crystal & symmetry & case & functional & remark & electron affinity [eV] \\
\hline
SrCaMgAsSb(100) surface & Cmc2₁ & 6.7 Å film & DFT-PBEsol & - & 3.5 \\
nickel platinum fluoride Ni₂PtF₈ & - & (001) thin film, about 8 Å thick (on the ordered crystal's own axes) & DFT-HSE06 & not the ground state & 5.2 \\
SbGaS₂Te(010) surface & Cc & 18.6 Å film & DFT-HSE06 & - & 4.2 \\
SnPtS2Se2 & Cm & sheet, 2 layers & r2SCAN+D3(BJ) & doubtful & 4.7 \\
sodium beryllium phosphide NaBeP & P4/nmm & (101)-oriented surface, 13.0 Å film & DFT-HSE06 & - & 3.5 \\
AuAsTe(110) surface & P2₁/c & 8.4 Å film & DFT-r2SCAN & - & 4.6 \\
calcium phosphide CaP₄ & P2₁/c & (010)-oriented surface, 7.7 Å film & DFT-PBEsol & - & 3.6 \\
magnesium mercury sulfide MgHgS₂ & Cm & (010)-oriented surface, 10.3 Å film & DFT-HSE06 & - & 4.0 \\
AgInSe2 & Pna21 & (010) surface, 8.5 Å film & DFT-HSE06 & - & 4.3 \\
Pb7S5Se2 & P-1 & (100) surface, 8.2 Å film & DFT-r2SCAN & - & 3.5 \\
CsMgI3 & P63/mmc & (10-10) surface, 7.0 Å film & sX-LDA & - & 1.9 \\
Ga₃AlSeTe₅(010) surface & Cm & 6.2 Å film & DFT-HSE06 & - & 3.8 \\